rev-vdW-DF2 gives LiAgH2 (space group I41/amd) a density of states within about 0.2 eV of the Fermi level of 0.034 states/eV per atom.

MS2 predicts that NiO (space group P4₂/mmc) has a calculated band gap of 0.00 eV. Experimentally, NiO (phase not stated) has a band gap of 3.7 eV (from high-temperature measurements, conductivity and photoconductivity).

DFT (LDA) predicts that ordered InCl₀.₅I₀.₅ (space group Amm2) has a mean electron effective mass of 0.25 electron masses.

DFT (PBE) predicts that PdPtCoMn (space group Pmm2) has a formation energy of -0.16 eV per atom.

DFT (PBEsol) predicts that CoNiCu2 (space group Pmmm) has a formation energy of 0.13 eV per atom.

Stillinger-Weber (force field) gives Zn₂CdS₃ (space group R3) (-2% biaxial strain parallel to (0001)) an energy relative to the unstrained cell of 8.374 meV/atom and a mean in-plane stress, positive in tension of -3.113 GPa.

DFT (PBEsol) predicts that PbSnO₃ (space group Amm2) (-2.4% biaxial strain parallel to (001)) has a mean electron effective mass of 0.27 electron masses.

DFT (PBE) gives Cd₃Au₂Ni₃ (space group Pmmm) (remark: without LO-TO splitting) a highest zone-center phonon frequency of 189 cm⁻¹.